{"formula": "bare Cu(111)", "case": "reaction [C2H4S]H* + RuO4 → [C2H4S]ORuO2(OH)* at a full inhibitor layer of ethanethiol (bound by EtSH → C2H5S* + ½ H2; 6.1 per nm²), 1.48 nm² cell, gas at 10 Pa", "xc": "transition-state theory on r2SCAN+rVV10", "remark": "not checked against measurements; each molecule is taken to wait as the bound ion; the adsorbed precursor is ionized, so this holds only at about one per cell; with estimated vibrations", "Arrhenius activation energy referenced to the adsorbed state at 250 °C [eV]": 1.03, "log₁₀ of the Arrhenius prefactor for the surface reaction starting from the adsorbed state, in s⁻¹, at 250 °C": 11.6, "log10 of the rate constant from the adsorbed state in s⁻¹ at 250 °C": 1.6}
{"formula": "amorphous SiO2 with 4.1×10¹⁴ OH/cm²", "case": "reaction O-H* + SiMe3(NHSiMe3) → O-SiMe3* + SiMe3(NH2) (SiMe3(NHSiMe3) = hexamethyldisilazane), 1.45 nm² cell, gas at 10 Pa", "xc": "transition-state theory on r2SCAN+rVV10", "remark": "this method missed its lab check on sticking probabilities; one patch of a glass that a learned potential made; the reference surface relaxed to a lower form; the slab has a lower form", "Arrhenius activation energy referenced to the adsorbed state at 250 °C [eV]": 0.61, "log₁₀ of the Arrhenius prefactor for the surface reaction starting from the adsorbed state, in s⁻¹, at 250 °C": 11.4, "log10 of the rate constant from the adsorbed state in s⁻¹ at 250 °C": 5.5, "log10 of the backward rate constant (s⁻¹) at 250 °C": 3.0, "log10 of the reactive sticking probability at 250 °C": -3.4}
{"formula": "Si(110), with one H on each top Si atom", "case": "reaction Si-H* + SiH3Me → Si-SiH2Me* + H2 (SiH3Me = methylsilane), 1.25 nm² cell, gas at 10 Pa", "xc": "transition-state theory on optB88-vdW//r2SCAN+rVV10", "remark": "r2SCAN+rVV10 missed its lab check on sticking probabilities; a lower path may exist", "Arrhenius activation energy referenced to the adsorbed state at 250 °C [eV]": 2.45, "log10 of the rate constant from the adsorbed state in s⁻¹ at 250 °C": -11.8, "log10 of the backward rate constant (s⁻¹) at 250 °C": -13.1, "log10 of the reactive sticking probability at 250 °C": -24.5}
{"formula": "bare NiAl(110)", "case": "reaction Hf(NMe2)4 → C8H23HfN4* + H* (by C-H scission; Hf(NMe2)4 = tetrakis(dimethylamido)hafnium) at a full inhibitor layer of aniline (bound by aniline → C6H6N* + ½ H2; 4.3 per nm²), less one molecule per cell,, 0.92 nm² cell, gas at 10 Pa", "xc": "transition-state theory on r2SCAN+rVV10", "remark": "not checked against measurements; crowded by its periodic images; with estimated vibrations", "Arrhenius activation energy referenced to the adsorbed state at 250 °C [eV]": 1.33, "log₁₀ of the Arrhenius prefactor for the surface reaction starting from the adsorbed state, in s⁻¹, at 250 °C": 8.6, "log10 of the rate constant from the adsorbed state in s⁻¹ at 250 °C": -4.2}